First-principles data

Crystal	System	Method	Remark	Activation barrier (from the adsorbed state) [eV]	Transition-state energy (relative to the separated reactants) [eV]	Reverse barrier (from the adsorbed products) [eV]
α-cristobalite SiO2(101) with 4.9 single silanols per nm²	reaction O-Hf(C5H5)(NMe2)2* + H2S → O-Hf(C5H5)(NMe2)(SH)* + HNMe2 (co-reactant's ligand exchange; following O-H* + HfCp(NMe2)3 → O-Hf(C5H5)(NMe2)2* + HNMe2; the grafted Hf is bonded to one O of the surface), 1.63 nm² cell	r²SCAN+rVV10	this method missed its lab check on barriers; a lower path may exist	0.64	0.19	0.88